Compound & Space group & Case & Functional & Remark & Result \\
\hline
ZrN & Fm-3m & free-standing 0.62 nm diameter [111] nanowire, 20 atoms per repeat, as Zr10N10, 300 K, current along the wire & PBEsol on rescaled r²SCAN geometries & not checked against measurements; gapped, so only thermal carriers conduct and the value is very unsure & ballistic conductance 0.202 G₀; Sharvin conductance per unit cross section G$_{Sh}$/A 0.0524 ×10¹⁵ S/m²; bulk-normalized ballistic conductance per area 0.0445; fraction of bulk conductivity at the same constant scattering time 0.0063 \\
CH2CH(O)CCH adsorbed on Rh(100) & - & - & rev-vdW-DF2 & this method missed its lab check & E$_{f}$ [CH$_{4}$(g)/H$_{2}$O(g)/H$_{2}$(g) reference] 3.92 eV \\
substitutional Mg (Si site) at the (011) twin boundary of NiSi in the MnP structure & - & 1.51 solute atoms/nm² & PBEsol + Landauer transport & the same calculation in r2SCAN missed its lab check on pure metals' clean boundaries; the solute hardly binds there; the solute's site lies off the boundary plane; may not be converged & solute-induced increase in specific grain boundary resistance 0.36 fΩ m²; Sharvin-corrected specific resistance 2.14 fΩ m²; mean electron reflection probability 55.0 %; Landauer conductance per unit cross-sectional area 0.2566 ×10¹⁵ S/m² \\
elementary step CH$_{2}$CC* + * → CHCC* + H* on NiAl(100) with Al termination & - & - & optB88-vdW//rev-vdW-DF2 & not checked against measurements & reaction energy with each species adsorbed separately -0.16 eV \\
charge-compensated Al-doped tetragonal ZrO$_{2}$ (P42/nmc) with Al on 12.5% of cation sites and vacancies on 3.12% of O sites & - & epitaxially strained to the (111) plane of the polar phase at -2% biaxial strain, in its own lowest-energy orientation, single Zr$_{28}$Al$_{4}$O$_{62}$ SQS & r²SCAN+rVV10 & the tetragonal cell is distorted, and is tetragonal only on average & Al effective coordination number 4.2; average first-shell bond length of Al 1.813 Å; Zr effective coordination number 6.6; average first-shell bond length of Zr 2.140 Å; O effective coordination number 3.1; average first-shell bond length of O 2.083 Å \\
m-zirconium oxide & - & complex formed by scandium substituting for zirconium and tantalum substituting for zirconium, charge -1, spin 1/2, about C1 symmetry, nucleus: Zr with 7 O at 2.06 to 2.26 Å, 3.47 Å from the atom with the most spin & HSE06 hybrid DFT & hardly checked against measurements for such a metal; the isotropic part lacks core polarization & ⁹¹Zr dipolar hyperfine term T (A∥ = a$_{iso}$ + 2T) -0.51 MHz \\
near-interface Ga_Al in an a-Al$_{2}$O$_{3}$/a-InGa$_{3}$Zn$_{2}$O$_{8}$ stack & - & 2.0 Å into the amorphous Al2O3 from interface 2, at a site bonded to 4 O, Fermi level at the VBM of amorphous InGa3Zn2O8, against α-Ga and fcc Al & HISS & one site in one model; a hybrid's energy for a metal is a doubtful reference; not checked against measurements & formation energy of the defect with charge q = +1 1.65 eV; formation energy of the defect with charge q = 0 3.05 eV \\
beta-gallia & - & complex formed by lithium substituting for gallium and tin substituting for gallium, charge 0, spin 1/2, on the Ga site with 6 O at a mean 2.00 Å and the Ga site with 6 O at a mean 2.00 Å, about C1 symmetry, nucleus: Li with 6 O at 1.97 to 2.16 Å, part of the defect, 2.15 Å from the atom with the most spin & HSE06 hybrid DFT & - & ⁷Li Fermi contact coupling A$_{iso}$ -1.52 MHz; dipolar HFCC A$_{dip}$ of ⁷Li (A∥ = A$_{iso}$ + 2A_dip) 2.53 MHz; quadrupole coupling constant χ(⁷Li) -0.14 MHz; N↑ − N↓ in the atom's Voronoi cell 0.000 electrons \\
InAl$_{3}$P$_{4}$ & P$\bar{4}$3m & zirconium substituting for aluminum, atomically ordered alloy & r²SCAN with HSE06 band edges + a polaron self-interaction correction & this method missed its lab check on levels & zero-phonon energy for hole capture at a centre of charge 0 1.58 eV; reorganization energy for hole capture by the q = 0 defect 0.13 eV; full width at half maximum of the emission band at 300 K for hole capture at charge 0 0.20 eV \\
amorphous In-Ga-Zn oxide (In:Ga:Zn = 2:3:1) & - & In atom (bonded to 5 O; to 4 O without the defect; 2.80 Å from the defect) at interstitial H (charge -1; as a hydroxyl; nearest metals Ga at 2.3 Å, In at 2.8 Å, In at 2.8 Å, In at 2.9 Å and Ga at 2.9 Å) & r2SCAN meta-GGA & not checked against measurements; a learned potential made the glass; metals trap two of the electrons, and in HSE06 such forms are almost never as stable as charge +1; includes a lasting rearrangement of the glass; without the cell's charged background, about 0.2 eV higher per unit of positive charge; with the core hole its sign may differ & In 1s BE shift (initial state only) vs. mean In BE of the defect-free film -0.03 eV; In 1s binding energy shift without final-state effects, relative to the same atom in the absence of the defect 0.00 eV \\
4H-carborundum & P6$_{3}$mc & complex formed by arsenic substituting for silicon and magnesium substituting for silicon, 4H polytype, charge 0, spin 1/2, on the quasi-cubic site of Si and the quasi-cubic site of Si, about C1 symmetry, nucleus: C with 3 Si at 1.85 to 1.87 Å and 1 Mg at 2.17 Å, with the most spin & r²SCAN on HSE06 geometries & in a test radical the isotropic part was over 25% off the all-electron value & isotropic ¹³C hyperfine coupling constant 80.5 MHz; dipolar part of the ¹³C hyperfine interaction, (A∥ − A$_{iso}$)/2 50.5 MHz \\
breakdown of HCOOH* into HCO* and OH* on an Ru(0001) surface carrying a preadsorbed Cl layer of 5.9 atoms per nm² & - & A = 1.02 nm² & harmonic transition-state theory on RPBE//rev-vdW-DF2 & the barrier may be too high, as the path starts above the reactants' lowest state & base-10 logarithm of the forward reaction rate constant in s⁻¹ at 200 °C -0.4; base-10 logarithm of the forward reaction rate constant in s⁻¹ at 300 °C 1.8; base-10 logarithm of the forward reaction rate constant in s⁻¹ at 400 °C 3.3; base-10 logarithm of the per-site reverse rate constant in s⁻¹ at 300 °C and unit coverages 5.5 \\
gas-phase dissociative electron attachment e⁻ + GeMe3(NMe2) → GeMe3 + NMe2⁻ & - & - & CCSD(T)//ωB97X-D3(BJ) & not checked against measurements & thermochemical reaction threshold ΔE(0 K) 2.86 eV \\
amorphous indium gallium zinc oxide with an atomic ratio of In:Ga:Zn = 5:1:6 & - & In atom (bonded to 5 O; 2.88 Å from the defect) at an O vacancy holding two H (charge +2; as one H on metal and a hydroxyl; the missing O was bonded to 1 In and 2 Zn; nearest metals Zn at 1.9 Å, Zn at 2.0 Å, In at 2.2 Å, Zn at 2.7 Å and Zn at 3.1 Å) & LAK on r²SCAN geometries & such values missed their lab check, which had only other elements; a learned potential made the glass & ¹¹⁵In nuclear quadrupole coupling constant (C_Q) 279 MHz \\
solid Co(C12H28NSi2)2 (C12H28NSi2 has SMILES CC(C)(C)C(=C[Si](C)(C)C)[N-][Si](C)(C)C) & - & molecular solid crystallizing in C2/c, primitive cell containing 2 formula units & rev-vdW-DF2 & - & average cobalt–nitrogen bond length 1.859 Å; average cobalt–carbon bond length 2.053 Å; shortest intermolecular H···H distance 2.16 Å; shortest intermolecular d(C···H) 2.95 Å; shortest intermolecular d(Si···H) 3.50 Å \\
transition state of the gas-phase oxidative addition WCp2 + Cl2 → WCp2Cl2 & - & on the S = 0 spin surface & ωB97X-D3(BJ) & spin-contaminated & magnitude of the imaginary wavenumber 30 1/cm; Σq_Hirshfeld (atoms of reactant 1) -0.05 e \\